ZrAs2 (Pnma, orthorhombic) / r2SCAN meta-GGA / near-Fermi-level density of states (DOS, window half-width ≈ 0.4 eV): 0.164 states/eV per atom
NbWTi2O8 (Immm, orthorhombic), +4.5% [100] uniaxial strain, lateral dimensions fixed / DFT-LDA / near-Fermi-level density of states (DOS, window half-width ≈ 0.4 eV): 0.597 states/eV per atom / strain-induced change in total energy: 25.70 meV per atom / uniaxial stress (tension positive): 16.88 GPa
Ta3Zr2CrN6 (P3m1, trigonal) / revPBE / near-Fermi-level density of states (DOS, window half-width ≈ 0.4 eV): 0.413 states/eV per atom / spin polarization near the Fermi level: 13.38 % / maximum local spin moment: 2.217 μ_B
YAg2Al3 (P6/mmm, hexagonal), lattice parameters set to YNi2Al3 values / LDA (VWN) / near-Fermi-level density of states (DOS, window half-width ≈ 0.4 eV): 0.368 states/eV per atom
W3ReS4Se4 (P3m1, trigonal), +1% (0001) biaxial strain / PBE+D3(BJ) / near-Fermi-level density of states (DOS, window half-width ≈ 0.4 eV): 0.248 states/eV per atom / strain-induced change in total energy: 2.185 meV per atom / mean biaxial stress (tension positive): 1.982 GPa
TiTaNbC3 (Pm, monoclinic), sheared by +4.5% between the [001] and [100] axes / WC / near-Fermi-level density of states (DOS, window half-width ≈ 0.4 eV): 0.329 states/eV per atom
Ge6Si5C (P3m1), at 10 GPa / DFT (PBE) / near-Fermi-level density of states (DOS, window half-width ≈ 0.4 eV): 0.105 states/eV per atom
ZrTa8AlC6 (P-6m2, hexagonal), +1.6% (0001) biaxial strain / DFT (PBE) / near-Fermi-level density of states (DOS, window half-width ≈ 0.4 eV): 0.401 states/eV per atom
TiVO4 (P21/c, monoclinic), -1% (001) biaxial strain / DFT (PBEsol) / near-Fermi-level density of states (DOS, window half-width ≈ 0.4 eV): 0.445 states/eV per atom / spin polarization near the Fermi level: 77.18 % / maximum local spin moment: 0.907 μ_B / strain-induced change in total energy: 2.764 meV per atom / mean biaxial stress (tension positive): -4.103 GPa
CuInI4 (R-3m) / PBE+rVV10L / near-Fermi-level density of states (DOS, window half-width ≈ 0.4 eV): 0.770 states/eV per atom
Pb3ZrNb2O9 (Cmmm), +2.4% biaxial strain in the (001) plane, other dimensions held / r2SCAN meta-GGA / near-Fermi-level density of states (DOS, window half-width ≈ 0.4 eV): 0.329 states/eV per atom / strain-induced change in total energy: 20.47 meV per atom / mean biaxial stress (tension positive): 9.229 GPa
MnZn3 (P4/mmm, tetragonal), -0.8% (001) biaxial strain / DFT (PBEsol) / near-Fermi-level density of states (DOS, window half-width ≈ 0.4 eV): 0.426 states/eV per atom / maximum local spin moment: 2.520 μ_B / strain-induced change in total energy: 1.052 meV per atom / mean biaxial stress (tension positive): -1.224 GPa [observed: unstrained MnZn3 (α): ordered moment = 2.5 μB (for Mn, neutron diffraction)]
Sr3Ti2NbO9 (P4/mmm, tetragonal) / r2SCAN meta-GGA / near-Fermi-level density of states (DOS, window half-width ≈ 0.4 eV): 0.182 states/eV per atom
orthorhombic TiNiSi / DFT (PBE) / near-Fermi-level density of states (DOS, window half-width ≈ 0.4 eV): 0.559 states/eV per atom
Mn3FeNi12 (P4/mmm, tetragonal) / PW91 / near-Fermi-level density of states (DOS, window half-width ≈ 0.4 eV): 0.876 states/eV per atom / spin polarization near the Fermi level: 0.17 % / maximum local spin moment: 3.012 μ_B
Co4B3 (C2/c, monoclinic) / DFT (PBEsol) / near-Fermi-level density of states (DOS, window half-width ≈ 0.4 eV): 1.003 states/eV per atom / spin polarization near the Fermi level: -17.36 % / maximum local spin moment: 0.240 μ_B